Calculated properties

Compound & System & Theory & Remark & Result \\
\hline
acetylacetone (enol) adsorbed on bare α-quartz SiO2(0001), closed by siloxane bridges & coverage 0.70 per nm², intact & CCSD(T)-corrected RPA+rSE//r²SCAN+rVV10 & not checked against measurements & adsorption energy, defined as E(adsorbate/surface) − E(surface) − E(free adsorbate) -0.44 eV \\
AlMe2Cl adsorbed on Si(111) with one F on each top Si atom & molecular adsorbate, areal density 0.87 nm⁻² & rev-vdW-DF2//r²SCAN+rVV10 & not checked against measurements; an idealized termination; counts from the monomer, though the vapour can be largely dimers; at best metastable, as a reacted form is lower in r2SCAN+rVV10 & adsorption energy, defined as E(adsorbate/surface) − E(surface) − E(free adsorbate) -0.39 eV \\
SiH3(NEt2) adsorbed on hydroxylated monoclinic HfO2(-111), with 2.3 terminal OH and 2.3 bridging OH per nm² & molecular adsorbate, areal density 0.76 nm⁻² & HSE06-D3//r²SCAN+rVV10 & not checked against measurements & adsorption energy, defined as E(adsorbate/surface) − E(surface) − E(free adsorbate) -1.75 eV \\
In(EtCp) adsorbed on hydroxylated α-Al2O3(0001), with 15.3 bridging OH per nm² & molecular adsorbate, areal density 0.73 nm⁻² & rev-vdW-DF2//r²SCAN+rVV10 & not checked against measurements & adsorption energy, defined as E(adsorbate/surface) − E(surface) − E(free adsorbate) -0.61 eV \\
HCOOH adsorbed on Mo(110) & - & RPBE//rev-vdW-DF2 & the same calculation in rev-vdW-DF2 missed its lab check & energy of adsorption (negative = exothermic) -0.67 eV; ΔE$_f$ (vs. H$_2$O(g), CH$_4$(g), H$_2$(g)) 1.46 eV \\